When the reaction Al(acac)2* + F* → Al vacancy + AlF(acac)2(g) at a top Al atom (originally bonded to 5 F) on α-AlF₃(011̄2) at the pentacoordinated surface site (in-plane supercell area: 1.92 nm2) is calculated with HSE06-D3(BJ)//r2SCAN+rVV10 (remark: not checked against measurements; a state may be metastable), the desorption energy of the etching product is 4.86 eV. When the reaction ZrH4* → Zr vacancy + ZrH4(g) at a top Zr atom (originally bonded to 6 F) on β-ZrF₄(100) slab (in-plane supercell area: 1.54 nm2) is calculated with ωB97M-V//r2SCAN+rVV10 (remark: not checked against measurements), the desorption energy of the etching product is 3.93 eV.